Within DFT-HSE06, N_O defect near the interface between amorphous Al2O3 and the amorphous InGaZnO4 beneath it (2.7 Å into the amorphous InGaZnO4 from interface 2) (remark: one site in one model; one charge is only metastable; the glass itself may hold the carrier; the defect moves or rebonds away from this site; a nearby site is lower; a lower state of another sort isn't counted; includes a wider rearrangement of the stack; an unsure charge correction; this method missed its lab check) is found to have a thermodynamic transition level ε(+4/+3) relative to the valence band maximum of amorphous InGaZnO4 of 2.92 eV. C on O's site near the interface of amorphous SiO2 on amorphous InGaZnO4 (2.2 Å into the amorphous InGaZnO4 from interface 2) was studied in TASK (remark: one site in one model; one charge is only metastable; includes a wider rearrangement of the stack; an unsure charge correction; the same calculation in HSE06 missed its lab check), where its thermodynamic transition level ε(+4/+3) relative to the valence band maximum of amorphous InGaZnO4 equals 3.72 eV.